According to r²SCAN, Al1 V1 Zr1 in Amm2, No. 38 has a bulk modulus of 115 GPa.
At the r²SCAN level, Ge1 Ru2 in Pnma, No. 62 shows a bulk modulus of 255 GPa.
At the r2SCAN+U level, Mg1 O32 Sr3 V12 in C2/m, No. 12 shows a bulk modulus of 66 GPa.
At the r2SCAN+rVV10 level, Sn2SeS in Pmn21 shows a bulk modulus of 31 GPa.
According to r2SCAN+D4, Cl1 Ir1 Pr1 in P-3m1, No. 164 has a bulk modulus of 42 GPa.
According to r²SCAN, Hf6 Pt1 Sn2 in P-62m, No. 189 has a bulk modulus of 133 GPa.
According to r2SCAN+rVV10, Os1 Sb1 Th2 in P21/m, No. 11 has a bulk modulus of 96 GPa.
At the r2SCAN+rVV10 level, Dy3Co6Sn5 in Immm shows a bulk modulus of 107 GPa.
At the r2SCAN+rVV10 level, Cu2 Ga1 In1 Te4 in I-4, No. 82 shows a bulk modulus of 55 GPa.
At the PBEsol level, Ca2 Cu1 Ga1 in P21/m, No. 11 shows a bulk modulus of 40 GPa.
At the r2SCAN+rVV10 level, cubic Ca2Sn in Fm-3m, No. 225 shows a bulk modulus of 34 GPa.
At the r²SCAN level, Ba6In7O16 in I-43d shows a bulk modulus of 65 GPa.
According to r2SCAN+rVV10, Bi1 Nb1 O8 Zr2 in P-1, No. 2 has a bulk modulus of 148 GPa.
According to r²SCAN, Fe3 Ga4 Si1 in P-1, No. 2 has a bulk modulus of 111 GPa.
According to r²SCAN, Cu1 O48 Ru15 Y16 in P-1, No. 2 has a bulk modulus of 200 GPa.
At the PBEsol level, B1 Be8 Sb15 Si8 in C2, No. 5 shows a bulk modulus of 63 GPa.
According to r2SCAN+rVV10, Bi2 In2 Sn1 in C2/m, No. 12 has a bulk modulus of 46 GPa.
According to r²SCAN, N5 O1 Ti6 in C2/m, No. 12 has a bulk modulus of 277 GPa.
At the r²SCAN level, CsCl-type LiPd in Pm-3m shows a bulk modulus of 82 GPa.
According to r2SCAN+rVV10, Al10 Mg1 O16 in R3m, No. 160 has a bulk modulus of 211 GPa.
According to r²SCAN, Cs2 Ge1 Se3 in C2/m, No. 12 has a bulk modulus of 13 GPa.
According to r²SCAN, cubic perovskite CsCdF3 in Pm-3m has a bulk modulus of 65 GPa. Experimentally, CsCdF3 (Pm-3m) has a bulk modulus of 63.31 GPa (cubic perovskite, 298 K, adiabatic, from single-crystal elastic constants, ultrasonic pulse).
According to r2SCAN+rVV10, Ag8 In7 Pd1 Se8 Te8 in C2, No. 5 has a bulk modulus of 42 GPa.
At the r²SCAN level, Cr5 Mo4 in I4/mmm, No. 139 shows a bulk modulus of 163 GPa.
According to r2SCAN+rVV10, MnSbS3 in C2/m has a bulk modulus of 53 GPa.
At the r2SCAN+rVV10 level, C3 N6 Sc2 in R-3c, No. 167 shows a bulk modulus of 87 GPa.
At the r²SCAN level, C6 Nb5 Zr1 in C2/m, No. 12 shows a bulk modulus of 298 GPa.
According to r2SCAN+rVV10, WTe3O12 in P-1 has a bulk modulus of 105 GPa.
According to r2SCAN+U+rVV10, Rb2MnF4 in I4/mmm has a bulk modulus of 49 GPa.
At the r2SCAN+rVV10 level, tetragonal WSi2 in I4/mmm, No. 139 shows a bulk modulus of 238 GPa. In the lab, it shows a bulk modulus of 222 GPa.
At the r²SCAN level, Ge2 Ho2 Mg1 in P4/mbm, No. 127 shows a bulk modulus of 81 GPa.
At the r2SCAN+U level, Mo1 O4 Ta1 in Cmmm, No. 65 shows a bulk modulus of 228 GPa.